When a surface Rh atom (bonded to 9 Rh, and to Cl and W of the adsorbate; 0.2 Å above the adsorbate-free surface's top heavy atom) beside intact adsorbed WOCl4 on pristine Rh(111) (at a coverage of 1.01/nm²) is calculated with RPBE ΔSCF on r²SCAN+rVV10 geometries (remark: its lab check passed, but had no case like this; partly dissociated, with a bond stretched by over 18%; at best metastable, as a reacted form is lower), the core-level Rh 3d5/2 binding energy (from the Fermi level, calibrated to one measured line) is 307.04 eV and the core-level Rh 3d5/2 binding-energy shift (relative to the substrate's own line) is -0.18 eV.